Computed values

According to MS-PBEl, Sr2TiRuO6 (space group Fm-3m) has a volume of 12.3 Å³ per atom.

According to PBEsol, Mg substituting for Ni in 2H-BaNiO3 (space group P63/mmc) (1 in 6) has a net spin moment of the cell of 1.945 μB and a largest spin moment on one atom of 0.222 μB.

At the r²SCAN level, a neutral Pt-on-Ru antisite (site 2 of 2) in Ru4Pt3 (space group I4/mmm) (35-atom cell) shows a mean outward shift of the defect site's first shell of neighbours of 0.028 Å and a largest shift of a host atom of 0.036 Å.

According to PBEsol, a (010) slab of monoclinic In6Ga2Bi (space group C2/m) (film thickness 9.4 Å) has a mean distance to the nearest neighbour of 3.075 Å, a distance between the film's outermost nuclei of 7.264 Å and a shortest distance between two atoms of 2.957 Å.